Relaxed structures from a DFT study of interstitial O near the interface of amorphous HfO2 on amorphous Al2O3

They can include metastable forms and reference structures, such as a clean host or a free molecule. Learned potentials proposed many of the starting structures, and made any amorphous part.

A periodic cell (Al52Hf40O159, charge +1, net moment 1 μB), relaxed in HSE06:
251
Lattice="11 0 0 0 11 0 0 0 23.3476" pbc="T T T"
Al 3.304 7.098 0.097
O 0.782 4.476 0.168
Hf 0.06 6.506 0.264
Hf 1.204 9.46 0.353
O 2.439 0.113 0.548
Hf 4.699 2.254 0.491
O 9.672 3.031 0.549
O 3.778 5.392 0.539
O 7.209 7.24 0.556
Hf 8.143 1.825 0.82
Hf 4.529 9.953 1.042
Hf 8.094 8.915 1.087
O 1.761 7.559 1.175
O 10.082 8.195 1.156
O 4.444 7.759 1.384
O 8.591 10.968 1.45
O 7.451 4.942 1.582
O 1.03 1.913 1.683
O 6.337 9.765 1.824
Hf 5.336 5.755 1.914
O 4.393 1.08 2.029
O 5.048 3.693 1.987
O 10.175 5.585 1.991
Hf 0.089 3.731 2.18
O 0.881 9.838 2.344
O 7.022 1.715 2.6
O 3.428 9.882 2.692
Hf 2.345 0.683 2.778
O 1.631 4.397 3.088
Hf 2.885 7.95 3.119
Hf 10.644 8.35 3.17
O 8.462 9.018 3.168
Hf 8.433 5.232 3.326
O 3.885 6.224 3.354
Hf 7.396 10.862 3.383
O 9.549 3.461 3.547
O 6.605 6.434 3.487
Hf 5.293 2.584 3.711
O 1.146 7.19 3.711
O 3.474 1.801 4.15
O 9.414 6.933 4.174
O 7.099 3.934 4.334
O 8.97 0.551 4.48
O 1.255 0.83 4.454
O 4.529 4.195 4.633
Hf 2.616 5.099 4.656
Hf 7.465 7.9 4.74
O 6.366 9.72 4.725
O 3.217 8.466 4.993
O 10.757 9.148 4.995
Hf 8.396 2.492 5.075
O 6.466 1.528 5.161
Hf 10.761 0.096 5.503
O 1.89 3.473 5.597
Hf 5.72 5.527 5.668
O 7.745 6.018 5.755
O 5.76 7.555 5.86
Hf 4.646 9.255 6.036
O 4.18 0.233 6.082
Hf 2.628 1.597 6.119
O 1.333 6.028 6.056
Hf 10.528 7.16 6.096
O 10.273 2.059 6.2
O 10.06 5.075 6.15
O 8.57 8.583 6.225
O 3.816 5.818 6.494
O 1.405 0.003 6.838
O 8.102 3.159 6.925
O 4.336 2.783 7.001
Hf 0.633 4.11 7.043
Hf 5.643 1.211 7.21
O 0.909 8.188 7.322
O 9.892 10.605 7.415
O 7.721 0.802 7.531
O 6.279 4.987 7.538
Hf 8.427 5.097 7.499
Hf 7.923 9.814 7.587
Hf 2.548 6.942 7.663
O 5.882 10.089 7.679
O 1.594 2.404 7.849
O 3.707 8.672 7.847
O 9.583 6.916 7.865
Hf 9.414 1.786 8.104
O 10.059 3.795 8.432
O 1.51 5.315 8.41
Hf 0.63 9.921 8.371
Hf 4.86 4.019 8.619
O 3.867 0.764 8.655
O 5.984 2.351 8.93
O 4.117 5.881 9.316
O 10.976 0.794 9.377
O 8.377 9.226 9.38
Hf 4.281 9.91 9.427
O 8.372 5.476 9.546
Hf 2.217 1.631 9.614
O 3.177 3.493 9.7
O 2.117 10.329 9.74
O 2.216 7.296 9.915
Hf 9.408 7.328 9.873
O 10.98 8.675 9.922
O 8.867 2.18 10.013
O 5.787 8.453 10.022
Hf 2.193 5.228 10.299
O 5.853 10.941 10.413
Hf 9.577 4.061 10.535
O 0.762 3.822 10.57
O 5.611 3.978 10.794
Hf 5.594 1.89 10.876
Hf 4.543 7.126 10.868
O 10.491 6.059 11.027
Hf 7.239 9.604 11.077
O 3.717 1.46 11.242
O 3.626 8.938 11.224
Hf 10.182 0.851 11.301
Hf 1.514 8.884 11.336
O 8.361 7.873 11.51
O 1.277 1.461 11.572
O 8.236 0.272 11.772
O 3.203 5.973 12.015
O 6.135 6.487 12.028
O 10.161 2.703 12.131
O 8.239 4.437 12.06
Al 6.509 4.744 12.057
O 10.986 10.123 12.102
Al 0.861 3.186 12.221
Al 2.727 1.225 12.716
O 6.462 2.079 12.699
Al 10.726 6.29 12.774
O 1.101 7.464 12.821
Al 7.465 7.326 12.981
O 6.804 9.089 13.004
O 0.626 4.794 13.099
O 2.127 10.476 13.224
Al 8.109 1.328 13.329
O 2.246 2.942 13.323
O 9.052 6.342 13.582
Al 2.724 6.658 13.613
O 4.213 0.689 13.691
O 9.802 0.721 13.685
O 6.566 4.598 13.855
Al 0.333 10.674 13.855
Al 8.355 4.544 13.967
O 3.53 8.23 14.009
Al 5.622 1.563 14.194
O 8.622 2.812 14.295
Al 3.561 10.046 14.284
O 7.004 0.478 14.528
O 4.356 5.897 14.495
Al 1.512 4.156 14.632
Al 6.816 9.714 14.665
O 0.864 1.239 14.81
O 6.734 7.308 14.751
Al 10.214 2.128 14.888
Al 4.881 7.556 15.021
Al 5.36 4.627 15.115
O 1.926 5.914 15.053
O 10.835 9.656 15.223
O 10.841 3.821 15.343
O 5.166 9.521 15.319
O 5.218 2.82 15.384
O 8.223 9.176 15.594
O 8.427 5.202 15.803
O 3.05 10.83 15.811
Al 2.224 1.43 15.889
O 2.462 3.288 15.887
Al 8.207 7.304 15.867
O 9.976 7.093 16.208
O 9.646 1.209 16.3
Al 9.332 10.411 16.307
Al 10.255 5.199 16.416
Al 0.06 8.463 16.512
O 4.285 7.377 16.691
Al 2.312 6.347 16.779
O 5.833 4.89 16.874
Al 4.34 10.351 17.028
Al 5.499 2.431 17.143
O 1.642 7.998 17.203
O 5.292 0.765 17.336
O 7.245 2.867 17.337
Al 7.612 4.673 17.312
O 0.749 5.573 17.306
Al 8.489 1.646 17.519
O 7.356 7.164 17.477
O 2.354 1.666 17.592
O 10.306 9.678 17.627
O 8.005 10.969 17.58
Al 2.504 3.494 17.681
Al 5.611 7.628 17.813
O 3.199 5.228 17.85
O 9.648 4.412 17.955
O 5.51 9.351 18.063
O 2.959 10.187 18.314
O 4.351 3.178 18.382
Al 4.878 4.985 18.431
Al 6.901 10.235 18.692
Al 2.129 8.723 18.754
O 1.217 3.65 18.91
Al 2.308 0.677 19.006
Al 0.165 5.136 18.968
O 9.085 2.05 19.094
O 7.647 5.118 19.054
O 5.313 6.571 19.168
Al 8.059 6.959 19.232
Al 10.595 10.406 19.207
O 0.578 0.847 19.369
O 9.788 6.813 19.512
O 7.734 8.858 19.474
Al 8.844 3.821 19.559
O 0.654 9.065 19.695
O 1.148 6.282 19.96
O 3.065 7.949 20.01
O 6.736 0.412 20.091
O 2.635 2.015 20.172
Al 0.772 2.499 20.181
O 5.36 4.395 20.239
Al 3.967 3.175 20.333
O 9.425 10.792 20.427
Al 8.281 1.289 20.522
O 10.37 4.025 20.529
Al 0.038 7.58 20.466
Al 2.707 6.279 20.792
O 3.882 10.538 20.776
O 7.854 3.045 20.851
Al 5.79 6.042 20.941
O 7.304 6.974 20.939
O 2.604 10.992 20.855
O 2.996 4.495 21.11
Al 7.339 8.699 21.184
Al 4.104 8.676 21.268
Al 5.459 0.306 21.362
O 5.053 2.175 21.362
O 5.741 9.36 21.474
Al 6.378 3.457 21.618
O 4.385 6.899 21.721
O 0.499 2.367 21.955
O 0.106 8.046 22.18
Al 9.538 10.657 22.175
O 8.45 1.024 22.311
Al 10.395 3.81 22.41
O 6.454 5.073 22.351
O 1.978 6.307 22.438
O 8.425 9.305 22.436
O 9.473 5.466 22.694
O 3.2 8.899 22.838
Al 2.529 4.519 22.896
O 0.085 10.92 22.916
O 5.258 0.359 23.102
O 2.859 2.754 23.212
Al 1.377 1.502 23.293
O 6.592 2.71 23.273
Al 7.803 5.678 23.33

A periodic cell (Al52Hf40O159, charge +1, net moment 1 μB), relaxed in HSE06:
251
Lattice="11 0 0 0 11 0 0 0 23.3476" pbc="T T T"
Al 3.303 7.115 0.098
O 0.78 4.492 0.168
Hf 0.058 6.523 0.265
Hf 1.202 9.477 0.354
O 2.438 0.129 0.547
Hf 4.698 2.271 0.492
O 9.671 3.047 0.55
O 3.777 5.409 0.539
O 7.205 7.255 0.559
Hf 8.141 1.842 0.82
Hf 4.527 9.97 1.042
Hf 8.091 8.93 1.087
O 1.759 7.576 1.174
O 10.079 8.211 1.157
O 4.442 7.776 1.383
O 8.589 10.984 1.449
O 7.451 4.957 1.583
O 1.028 1.93 1.683
O 6.334 9.781 1.824
Hf 5.336 5.773 1.913
O 4.391 1.096 2.029
O 5.046 3.71 1.987
O 10.173 5.601 1.991
Hf 0.088 3.747 2.181
O 0.877 9.856 2.342
O 7.02 1.731 2.599
O 3.425 9.899 2.692
Hf 2.343 0.7 2.778
O 1.63 4.415 3.089
Hf 2.883 7.966 3.119
Hf 10.641 8.368 3.17
O 8.459 9.034 3.167
Hf 8.431 5.249 3.327
O 3.884 6.241 3.353
Hf 7.394 10.879 3.383
O 9.547 3.477 3.547
O 6.604 6.45 3.487
Hf 5.291 2.601 3.711
O 1.144 7.208 3.71
O 3.473 1.817 4.149
O 9.412 6.949 4.174
O 7.097 3.949 4.334
O 8.968 0.568 4.479
O 1.253 0.846 4.454
O 4.528 4.211 4.634
Hf 2.615 5.115 4.656
Hf 7.464 7.916 4.74
O 6.365 9.736 4.725
O 3.216 8.482 4.994
O 10.755 9.165 4.995
Hf 8.395 2.509 5.075
O 6.465 1.543 5.16
Hf 10.759 0.113 5.503
O 1.889 3.489 5.597
Hf 5.719 5.543 5.669
O 7.744 6.033 5.754
O 5.759 7.571 5.86
Hf 4.644 9.271 6.036
O 4.178 0.249 6.081
Hf 2.627 1.613 6.12
O 10.059 5.091 6.149
O 1.332 6.045 6.056
Hf 10.528 7.176 6.095
O 10.271 2.075 6.2
O 8.569 8.599 6.225
O 3.815 5.833 6.495
O 1.403 0.019 6.838
O 8.1 3.176 6.924
O 4.335 2.8 7
Hf 0.631 4.126 7.043
Hf 5.641 1.226 7.211
O 0.908 8.204 7.322
O 9.89 10.621 7.415
O 7.719 0.818 7.53
O 6.278 5.004 7.539
Hf 8.426 5.113 7.499
Hf 7.922 9.83 7.587
Hf 2.546 6.958 7.663
O 5.881 10.105 7.679
O 1.593 2.42 7.849
O 3.706 8.688 7.847
O 9.582 6.932 7.864
Hf 9.412 1.802 8.104
O 10.058 3.811 8.432
O 1.509 5.331 8.41
Hf 0.629 9.937 8.37
Hf 4.858 4.035 8.619
O 3.865 0.78 8.655
O 5.983 2.367 8.93
O 4.116 5.897 9.316
O 10.975 0.81 9.376
O 8.376 9.242 9.38
Hf 4.28 9.926 9.427
O 8.371 5.492 9.546
Hf 2.216 1.647 9.614
O 3.175 3.509 9.7
O 2.115 10.345 9.74
O 2.215 7.312 9.914
Hf 9.406 7.344 9.873
O 10.979 8.691 9.922
O 8.865 2.196 10.013
O 5.786 8.469 10.023
Hf 2.192 5.244 10.299
O 5.851 10.957 10.413
Hf 9.576 4.077 10.535
O 0.76 3.839 10.57
O 5.609 3.995 10.794
Hf 5.593 1.907 10.876
Hf 4.541 7.142 10.868
O 10.489 6.075 11.028
Hf 7.238 9.62 11.077
O 3.716 1.476 11.242
O 3.624 8.954 11.224
Hf 10.18 0.867 11.301
Hf 1.512 8.899 11.335
O 8.36 7.889 11.51
O 1.275 1.477 11.572
O 8.235 0.289 11.772
O 3.201 5.99 12.015
O 6.133 6.503 12.028
O 10.16 2.719 12.131
O 8.237 4.453 12.06
Al 6.507 4.76 12.057
O 10.985 10.14 12.102
Al 0.859 3.202 12.221
Al 2.725 1.242 12.716
O 6.461 2.095 12.699
Al 10.724 6.307 12.774
O 1.099 7.48 12.822
Al 7.464 7.343 12.98
O 6.803 9.105 13.005
O 0.623 4.81 13.1
O 2.126 10.493 13.225
Al 8.108 1.344 13.329
O 2.244 2.958 13.323
O 9.05 6.359 13.583
Al 2.723 6.675 13.613
O 4.212 0.705 13.691
O 9.801 0.737 13.686
O 6.564 4.614 13.855
Al 0.332 10.691 13.855
Al 8.354 4.561 13.967
O 3.528 8.247 14.01
Al 5.62 1.579 14.194
O 8.62 2.829 14.296
Al 3.56 10.062 14.284
O 7.003 0.494 14.528
O 4.354 5.912 14.496
Al 1.511 4.172 14.632
Al 6.815 9.73 14.665
O 0.863 1.256 14.811
O 6.732 7.324 14.751
Al 10.213 2.144 14.889
Al 4.879 7.572 15.021
Al 5.358 4.643 15.116
O 1.924 5.93 15.053
O 10.834 9.672 15.223
O 10.84 3.837 15.344
O 5.164 9.537 15.319
O 5.217 2.835 15.384
O 8.222 9.192 15.594
O 8.426 5.218 15.804
O 3.05 10.848 15.812
Al 2.223 1.447 15.889
O 2.461 3.305 15.887
Al 8.206 7.319 15.866
O 9.975 7.109 16.208
O 9.645 1.225 16.3
Al 9.331 10.428 16.307
Al 10.254 5.216 16.416
Al 0.058 8.479 16.512
O 4.284 7.393 16.691
Al 2.311 6.363 16.779
O 5.831 4.906 16.875
Al 4.339 10.368 17.029
Al 5.498 2.447 17.144
O 1.64 8.014 17.203
O 5.291 0.78 17.339
O 7.244 2.884 17.338
Al 7.61 4.69 17.312
O 0.748 5.589 17.306
Al 8.488 1.662 17.519
O 7.355 7.18 17.477
O 2.352 1.683 17.592
O 10.305 9.694 17.627
O 8.004 10.986 17.58
Al 2.502 3.511 17.682
Al 5.61 7.644 17.812
O 3.197 5.245 17.851
O 9.647 4.428 17.955
O 5.508 9.366 18.063
O 2.957 10.203 18.313
O 4.35 3.194 18.382
Al 4.877 5.001 18.431
Al 6.899 10.252 18.691
Al 2.128 8.74 18.754
O 1.216 3.667 18.91
Al 2.307 0.694 19.005
Al 0.164 5.152 18.968
O 9.084 2.066 19.094
O 7.645 5.135 19.055
O 5.311 6.587 19.168
Al 8.058 6.976 19.232
Al 10.594 10.423 19.208
O 0.576 0.863 19.369
O 9.787 6.83 19.512
O 7.732 8.875 19.473
Al 8.843 3.837 19.559
O 0.652 9.082 19.696
O 1.146 6.299 19.96
O 3.064 7.966 20.01
O 6.734 0.428 20.091
O 2.634 2.031 20.172
Al 0.772 2.516 20.181
O 5.358 4.412 20.239
Al 3.965 3.191 20.333
O 9.423 10.808 20.428
Al 8.28 1.305 20.522
O 10.368 4.042 20.53
Al 0.037 7.596 20.466
Al 2.705 6.295 20.791
O 3.881 10.555 20.776
O 2.603 0.007 20.853
O 7.852 3.061 20.851
Al 5.789 6.058 20.941
O 7.302 6.991 20.939
O 2.994 4.511 21.11
Al 7.338 8.716 21.183
Al 4.103 8.692 21.268
Al 5.458 0.323 21.363
O 5.052 2.191 21.362
O 5.739 9.377 21.474
Al 6.377 3.473 21.617
O 4.383 6.915 21.721
O 0.498 2.383 21.956
O 0.104 8.062 22.18
Al 9.536 10.673 22.176
O 8.448 1.04 22.311
Al 10.393 3.827 22.41
O 6.454 5.089 22.351
O 1.977 6.324 22.438
O 8.422 9.32 22.436
O 9.471 5.483 22.695
O 3.198 8.916 22.837
Al 2.527 4.536 22.897
O 0.083 10.937 22.916
O 5.257 0.375 23.103
O 2.858 2.771 23.212
Al 1.376 1.52 23.293
O 6.591 2.726 23.272
Al 7.801 5.693 23.332

A periodic cell (Al52Hf40O159), relaxed in HSE06:
251
Lattice="11 0 0 0 11 0 0 0 23.3476" pbc="T T T"
Al 0.919 1.081 0.02
Al 7.548 5.468 0.104
O 5.811 8.024 0.088
O 0.76 4.738 0.156
Hf 4.869 2.305 0.384
Hf 10.552 6.588 0.443
O 9.728 3.003 0.599
O 3.932 5.802 0.646
O 2.184 10.884 0.564
Hf 8.167 1.781 0.784
O 6.493 7.023 0.898
Hf 7.571 9.012 1.086
Hf 4.243 10.232 1.068
O 9.206 7.834 1.3
O 3.284 8.38 1.278
O 0.717 8.114 1.441
O 8.398 10.863 1.386
O 0.956 1.917 1.6
O 4.019 1.19 1.762
O 7.372 5.002 1.772
O 5.028 3.657 1.933
O 10.091 5.504 2.137
O 5.995 9.895 2.077
Hf 0.049 3.728 2.239
Hf 5.135 5.615 2.307
O 6.803 1.701 2.436
Hf 2.233 0.826 2.883
O 3.356 10.173 3.016
O 1.629 4.449 3.07
Hf 10.374 8.583 3.088
O 8.212 9.134 3.207
O 0.662 10.243 3.216
O 3.591 6.624 3.27
Hf 2.508 8.342 3.274
Hf 8.405 5.28 3.503
Hf 7.212 10.947 3.5
O 9.506 3.439 3.581
O 6.496 6.473 3.647
Hf 5.37 2.695 3.723
O 0.844 7.38 3.91
O 9.283 7.063 4.133
O 3.61 1.908 4.151
O 4.581 4.577 4.229
O 8.975 0.599 4.352
O 7.046 3.902 4.412
O 1.257 1.371 4.539
Hf 2.575 5.319 4.601
Hf 7.414 7.972 4.803
O 6.347 9.787 4.926
O 6.518 1.465 5.027
Hf 8.454 2.468 5.116
O 10.433 9.142 5.095
O 3.109 8.508 5.163
Hf 10.858 0.105 5.263
O 2.064 3.659 5.621
Hf 5.725 5.59 5.714
O 7.771 5.987 5.696
O 5.719 7.583 5.938
O 10.097 5.061 6.001
Hf 10.598 7.24 5.953
O 4.184 0.305 6.113
Hf 2.657 1.712 6.089
O 10.264 2.03 6.137
O 1.347 6.1 6.061
Hf 4.614 9.316 6.097
O 8.42 8.462 6.404
O 3.814 5.84 6.457
O 1.429 0.011 6.662
O 4.535 2.933 6.87
O 8.133 3.205 6.938
Hf 0.684 4.193 6.995
Hf 5.67 1.261 7.215
O 0.96 8.264 7.257
O 7.745 0.868 7.391
O 9.909 10.649 7.357
Hf 8.516 5.139 7.457
O 6.357 5.107 7.583
Hf 2.559 7.019 7.647
Hf 7.941 9.874 7.593
O 5.882 10.161 7.746
O 1.638 2.44 7.789
O 9.756 6.857 7.819
O 3.736 8.719 7.904
Hf 9.47 1.792 8.043
Hf 0.669 10 8.27
O 10.136 3.816 8.375
O 1.565 5.357 8.378
Hf 4.967 4.087 8.629
O 3.928 0.87 8.656
O 6.046 2.38 8.92
O 0.043 0.851 9.324
O 4.181 5.928 9.316
O 8.438 9.254 9.364
Hf 4.326 9.987 9.441
O 8.445 5.497 9.506
Hf 2.236 1.706 9.613
O 3.253 3.538 9.625
O 2.158 10.395 9.681
Hf 9.498 7.34 9.805
O 0.034 8.729 9.838
O 2.232 7.319 9.875
O 8.918 2.192 9.956
O 5.831 8.499 10.03
Hf 2.247 5.253 10.262
O 5.905 10.974 10.449
O 0.871 3.777 10.528
Hf 9.633 4.062 10.486
O 5.667 4.01 10.77
Hf 5.608 1.918 10.856
Hf 4.594 7.166 10.864
O 10.586 6.052 10.967
Hf 7.31 9.607 11.061
O 3.724 1.52 11.232
O 3.644 8.974 11.193
Hf 10.242 0.86 11.266
Hf 1.538 8.894 11.278
O 8.441 7.863 11.461
O 1.314 1.451 11.575
O 8.312 0.276 11.742
O 8.302 4.447 12.013
Al 6.575 4.764 12.033
O 3.245 5.98 11.969
O 6.196 6.505 11.997
O 10.211 2.724 12.068
O 0.032 10.122 12.069
Al 0.914 3.189 12.212
O 6.527 2.075 12.647
Al 2.767 1.21 12.725
Al 10.786 6.275 12.73
O 1.145 7.461 12.777
Al 7.551 7.321 12.943
O 6.909 9.08 12.983
O 0.686 4.784 13.081
O 2.159 10.483 13.238
Al 8.178 1.327 13.294
O 2.272 2.909 13.348
O 9.118 6.326 13.543
O 4.302 0.621 13.594
O 9.889 0.755 13.631
Al 2.762 6.62 13.586
O 6.633 4.591 13.82
Al 0.376 10.677 13.848
O 3.571 8.202 13.948
Al 8.42 4.538 13.951
Al 5.683 1.518 14.121
O 8.682 2.805 14.256
Al 3.622 10.026 14.257
O 4.414 5.853 14.414
O 7.071 0.452 14.475
Al 1.56 4.104 14.672
O 6.791 7.293 14.706
Al 6.869 9.689 14.65
O 0.897 1.201 14.883
Al 10.266 2.121 14.892
O 1.994 5.86 15.04
Al 4.92 7.517 14.957
Al 5.417 4.589 15.082
O 10.827 9.644 15.184
O 5.304 2.756 15.315
O 10.868 3.821 15.335
O 5.211 9.467 15.264
O 8.25 9.167 15.624
O 8.479 5.176 15.794
O 3.146 10.858 15.777
Al 8.229 7.291 15.858
Al 2.217 1.378 16.028
O 2.439 3.208 15.964
O 9.989 7.093 16.191
O 9.678 1.203 16.284
Al 9.363 10.408 16.343
Al 10.284 5.195 16.431
Al 0.073 8.46 16.464
O 4.258 7.316 16.607
O 5.877 4.927 16.799
Al 2.374 6.312 16.77
Al 4.332 10.308 17.044
Al 5.593 2.31 17.065
O 1.647 7.979 17.113
O 7.316 2.839 17.303
Al 7.604 4.663 17.291
O 0.774 5.604 17.303
O 5.452 0.622 17.353
O 7.356 7.116 17.431
Al 8.567 1.642 17.541
O 10.44 9.731 17.629
O 8.074 10.966 17.588
O 2.458 1.582 17.739
Al 5.589 7.539 17.735
Al 2.623 3.397 17.778
O 3.189 5.187 17.888
O 9.7 4.419 17.987
O 5.476 9.257 18.04
O 4.471 3.13 18.099
O 2.912 10.169 18.23
Al 4.862 4.844 18.404
Al 2.037 8.754 18.639
Al 6.833 10.288 18.614
O 1.195 3.6 18.9
Al 0.261 5.117 18.953
O 9.237 2.019 19.103
O 7.626 5.055 19.053
O 5.346 6.459 19.061
Al 8.004 6.954 19.183
Al 10.709 10.445 19.25
Al 2.666 0.69 19.269
O 7.723 8.87 19.374
O 9.719 6.79 19.453
O 0.843 0.728 19.628
Al 8.921 3.82 19.561
O 3.071 8.034 19.829
O 0.649 9.023 19.751
O 6.778 0.513 20.012
O 1.11 6.346 20.005
O 2.686 2.207 20.332
Al 0.896 2.463 20.254
O 5.119 4.35 20.292
Al 10.907 7.551 20.423
O 9.447 10.719 20.422
O 3.838 10.898 20.425
Al 8.342 1.26 20.497
O 10.405 4.021 20.635
O 7.871 3.011 20.776
Al 5.737 6.034 20.811
Al 2.682 6.549 20.83
Al 4.062 9.136 20.786
O 7.241 6.986 20.87
Al 3.699 3.361 21.105
Al 7.236 8.712 21.052
O 5.719 9.503 21.128
Al 5.382 0.378 21.206
O 2.733 4.848 21.291
O 5.107 2.217 21.496
Al 6.396 3.474 21.485
O 4.396 6.941 21.502
O 0.524 2.278 22.082
O 10.826 7.956 22.158
Al 9.434 10.464 22.162
O 8.553 0.993 22.305
O 6.372 5.072 22.251
O 3.433 9.159 22.443
Al 10.477 3.8 22.461
O 8.184 9.25 22.452
O 2.137 6.955 22.614
O 9.213 5.398 22.829
O 0.004 10.582 22.908
O 5.318 0.325 23.041
O 3.333 3.302 22.998
Al 2.562 4.971 23.078
O 6.788 2.843 23.24
Al 3.918 7.427 23.174
Hf 1.47 9.015 23.184
